Computed values

crystal & symmetry & theory & absorptive part of the interband relative permittivity at 0.5 eV & absorptive part of the interband relative permittivity at 0.75 eV & absorptive part of the interband relative permittivity at 1 eV & absorptive part of the interband relative permittivity at 1.25 eV & absorptive part of the interband relative permittivity at 1.5 eV & absorptive part of the interband relative permittivity at 2 eV \\
\hline
Ca$_{2}$Ag$_{3}$ZnAl$_{4}$ & P$\bar{4}$m2, tetragonal & r2SCAN meta-GGA & 54 & 34 & 19 & 15 & 14 & 12 \\